amorphous 1:1:4 indium-gallium-zinc oxide, Ga atom (neighbours O at 1.84, 1.85 and 1.87 Å; H at 1.64 Å; nearest metal Zn at 2.98 Å; 1.64 Å from the defect) at an O vacancy holding one H (charge +1; as H on metal; the missing O was bonded to 1 In, 1 Ga and 2 Zn; nearest metals Ga at 1.8 Å, Zn at 2.0 Å, In at 2.5 Å, Zn at 2.6 Å and Ga at 3.2 Å); DFT (r2SCAN) (remark: not checked against measurements; a learned potential made the glass; without the cell's charged background, about 0.2 eV higher per unit of positive charge; with the core hole its sign may differ); initial-state Ga 1s binding-energy shift (relative to its element's mean in the defect-free film): 0.61 eV; initial-state Ga 1s binding-energy shift (relative to the same atom without the defect): 0.52 eV
a-Ga2O3, Ga atom (with a share of the trapped electrons; neighbours O at 1.85, 1.93 and 1.99 Å; nearest metal Ga at 2.47 Å; 1.46 Å from the defect) at an O vacancy with one H 2.4 Å away (charge -1; as H on metal; the missing O was bonded to 4 Ga; the metals nearest to the vacant site are Ga at 1.2 Å, Ga at 1.5 Å, Ga at 3.2 Å, Ga at 3.4 Å and Ga at 3.4 Å); DFT (r2SCAN) (remark: not checked against measurements; a learned potential made the glass; metals trap two of the electrons; without the cell's charged background, about 0.2 eV higher per unit of positive charge; with the core hole its sign may differ); initial-state Ga 1s binding-energy shift (relative to its element's mean in the defect-free film): 0.29 eV; initial-state Ga 1s binding-energy shift (relative to the same atom without the defect): 0.56 eV
amorphous In-Ga-Zn oxide (In:Ga:Zn = 1:3:2), Ga atom (bonded to 4 O; 3.71 Å from the defect) at an O vacancy (charge 0; the missing O was bonded to 2 In and 2 Zn; nearest metals Zn at 1.4 Å, In at 1.8 Å, Zn at 2.3 Å, In at 3.1 Å and Zn at 3.2 Å); DFT (r2SCAN) (remark: not checked against measurements; a learned potential made the glass; with the core hole its sign may differ); initial-state Ga 1s binding-energy shift (relative to its element's mean in the defect-free film): -0.37 eV; initial-state Ga 1s binding-energy shift (relative to the same atom without the defect): -0.16 eV
amorphous InGaO_x (In/Ga = 1/1), Ga atom (bonded to 6 O; 3.87 Å from the defect) at interstitial H (charge -1; as H on metal; nearest metals Ga at 1.5 Å, In at 2.3 Å, Ga at 3.2 Å, In at 3.3 Å and Ga at 3.3 Å); DFT (r2SCAN) (remark: not checked against measurements; a learned potential made the glass; usually not the lowest form at this charge; without the cell's charged background, about 0.2 eV higher per unit of positive charge; with the core hole its sign may differ); initial-state Ga 1s binding-energy shift (relative to its element's mean in the defect-free film): -0.16 eV; initial-state Ga 1s binding-energy shift (relative to the same atom without the defect): -0.12 eV
amorphous In-Ga-Zn oxide (In:Ga:Zn = 4:1:1), Ga atom (bonded to 5 O; 2.79 Å from the defect) at interstitial H (charge -1; as H on metal; nearest metals Zn at 1.6 Å, In at 1.9 Å, Ga at 2.8 Å, In at 2.9 Å and Ga at 3.0 Å); DFT (r2SCAN) (remark: not checked against measurements; a learned potential made the glass; usually not the lowest form at this charge; includes a lasting rearrangement of the glass; without the cell's charged background, about 0.2 eV higher per unit of positive charge; with the core hole its sign may differ); initial-state Ga 1s binding-energy shift (relative to its element's mean in the defect-free film): -0.53 eV; initial-state Ga 1s binding-energy shift (relative to the same atom without the defect): -0.25 eV
amorphous GaZnO_x (Ga/Zn = 1/1), Ga atom (bonded to 4 O; 3.78 Å from the defect) at an O vacancy (charge 0; the missing O was bonded to 1 Ga and 2 Zn; nearest metals Ga at 1.4 Å, Zn at 1.5 Å, Zn at 1.8 Å, Ga at 3.3 Å and Ga at 3.4 Å); DFT (r2SCAN) (remark: not checked against measurements; a learned potential made the glass; with the core hole its sign may differ); initial-state Ga 1s binding-energy shift (relative to its element's mean in the defect-free film): 0.27 eV; initial-state Ga 1s binding-energy shift (relative to the same atom without the defect): -0.16 eV
amorphous 1:4:1 indium-gallium-zinc oxide, Ga atom (neighbours O at 1.90, 1.95, 1.95 and 2.04 Å; H at 1.70 Å; nearest metal Zn at 2.84 Å; 1.7 Å from the defect) at an O vacancy holding one H (charge +1; as H on metal; the missing O was bonded to 1 In, 1 Ga and 1 Zn; nearest metals Ga at 2.1 Å, Zn at 2.1 Å, In at 2.7 Å, Ga at 2.7 Å and Zn at 3.1 Å); DFT (r2SCAN) (remark: not checked against measurements; a learned potential made the glass; without the cell's charged background, about 0.2 eV higher per unit of positive charge; with the core hole its sign may differ); initial-state Ga 1s binding-energy shift (relative to its element's mean in the defect-free film): 0.18 eV; initial-state Ga 1s binding-energy shift (relative to the same atom without the defect): 0.24 eV
amorphous GaZnO_x (Ga/Zn = 5/1), Ga atom (bonded to 5 O; 2.56 Å from the defect) at an O vacancy (charge +2; the missing O was bonded to 3 Ga; nearest metals Ga at 2.2 Å, Ga at 2.5 Å, Ga at 2.6 Å, Ga at 3.1 Å and Zn at 3.1 Å); DFT (r2SCAN) (remark: not checked against measurements; a learned potential made the glass; without the cell's charged background, about 0.2 eV higher per unit of positive charge; with the core hole its sign may differ); initial-state Ga 1s binding-energy shift (relative to its element's mean in the defect-free film): 0.42 eV; initial-state Ga 1s binding-energy shift (relative to the same atom without the defect): 0.58 eV
amorphous InGaO_x (In/Ga = 1/5), Ga atom (bonded to 4 O; 2.86 Å from the defect) at an O vacancy (charge 0; the missing O was bonded to 1 In and 2 Ga; nearest metals Ga at 1.4 Å, In at 2.0 Å, Ga at 2.7 Å, Ga at 2.9 Å and Ga at 3.3 Å); DFT (r2SCAN) (remark: not checked against measurements; a learned potential made the glass; with the core hole its sign may differ); initial-state Ga 1s binding-energy shift (relative to its element's mean in the defect-free film): 0.04 eV; initial-state Ga 1s binding-energy shift (relative to the same atom without the defect): 0.25 eV
amorphous In-Ga-Zn oxide (In:Ga:Zn = 1:3:6), Ga atom (bonded to 4 O; 2.98 Å from the defect) at interstitial H (charge -1; as a hydroxyl; nearest metals Zn at 2.3 Å, Zn at 2.3 Å, Zn at 2.6 Å, Zn at 2.7 Å and In at 2.8 Å); DFT (r2SCAN) (remark: not checked against measurements; a learned potential made the glass; metals trap two of the electrons, and in HSE06 such forms are almost never as stable as charge +1; without the cell's charged background, about 0.2 eV higher per unit of positive charge; with the core hole its sign may differ); initial-state Ga 1s binding-energy shift (relative to its element's mean in the defect-free film): 0.11 eV; initial-state Ga 1s binding-energy shift (relative to the same atom without the defect): 0.08 eV
amorphous 2:1:2 indium-gallium-zinc oxide, Ga atom (bonded to 4 O; 3.39 Å from the defect) at an O vacancy holding one H (charge +1; as H on metal; the missing O was bonded to 2 Ga and 1 Zn; nearest metals Ga at 1.7 Å, Zn at 2.1 Å, Ga at 2.8 Å, Zn at 2.9 Å and In at 3.4 Å); DFT (r2SCAN) (remark: not checked against measurements; a learned potential made the glass; includes a lasting rearrangement of the glass; without the cell's charged background, about 0.2 eV higher per unit of positive charge; with the core hole its sign may differ); initial-state Ga 1s binding-energy shift (relative to its element's mean in the defect-free film): -0.23 eV; initial-state Ga 1s binding-energy shift (relative to the same atom without the defect): 0.06 eV
amorphous GaZnO_x (Ga/Zn = 2/1), Ga atom (bonded to 5 O; to 4 O without the defect; 3.29 Å from the defect) at an O vacancy (charge +2; the missing O was bonded to 2 Ga and 1 Zn; nearest metals Ga at 1.9 Å, Ga at 2.0 Å, Zn at 2.0 Å, Zn at 3.2 Å and Ga at 3.3 Å); DFT (r2SCAN) (remark: not checked against measurements; a learned potential made the glass; includes a lasting rearrangement of the glass; without the cell's charged background, about 0.2 eV higher per unit of positive charge; with the core hole its sign may differ); initial-state Ga 1s binding-energy shift (relative to its element's mean in the defect-free film): 0.16 eV; initial-state Ga 1s binding-energy shift (relative to the same atom without the defect): -0.20 eV